First-principles data

- orthorhombic TiTa<sub>3</sub>Pt<sub>8</sub> (space group #38): RPA on RPBE's orbitals, for r²SCAN's lowest face surface energy by the RPA 2.22 J/m²
- cubic Ti<sub>3</sub>WC<sub>4</sub> (space group #221): RPA on RPBE's orbitals, for r²SCAN's lowest face surface energy by the RPA 1.87 J/m²